Si(110) surface with each topmost Si atom bonded to one H atom, etch step (*Si)(*SiH)2SiH + HBr(g) → (*Si)(*SiH)2SiBr + H2(g) (HBr replacing H), 1.25 nm² surface cell by r2SCAN+rVV10 (remark: its k-points omit Γ, so the gap may be too wide) → E_LUMO of the reacted slab (E_vac = 0, any gas product removed) -3.39 eV
H-terminated Si(001)-(2×1), reaction Si2Cl6(g) + H* → SiCl3* + SiHCl3(g) (exchange with a surface group; the two bonds swap partners) at a surface Ge atom next to Si, 2.36 nm² supercell by r2SCAN+rVV10 (remark: its k-points omit Γ, so the gap may be too wide) → post-reaction slab LUMO (vs. vacuum, any volatile product removed) -3.55 eV
α-quartz SiO2(0001) with 9.7 F per nm², etch step (*O)SiF3 + HCl(g) → *OH + SiClF3(g) (HCl breaking the last Si-O back bond; once the site has reacted with 1 HF), 1.44 nm² cell by HSE06-D3(BJ)//r2SCAN+rVV10 (remark: one edge is a state of the slab's back) → E_LUMO of the reacted slab (E_vac = 0, any gas product removed) -2.45 eV
Ge(100)-(2×1), with one H on each dimer atom, etch step (*Ge)2(*GeH)GeH + HF(g) + HF(g) → (*Ge)2(*GeH)GeF + HF(g) + H2(g) (HF replacing H, with a second HF as the proton's relay), 1.28 nm² cell by r2SCAN+rVV10 (remark: its k-points omit Γ, so the gap may be too wide) → E_LUMO of the reacted slab (E_vac = 0, any gas product removed) -3.83 eV
β-Si3N4(0001) with 6.0 NH2 and 6.0 NH per nm², etch step (*N)2(*NH)GeF + HF(g) + H2O(g) → (*N)2GeF2···*NH2 + H2O(g) (HF adding across the Ge-N back bond (to *NH), with H2O as the proton's relay; Ge in place of the reacting Si atom), 1.50 nm² cell by HSE06-D3(BJ)//r2SCAN+rVV10 → E_LUMO of the reacted slab (E_vac = 0, any gas product removed) -0.82 eV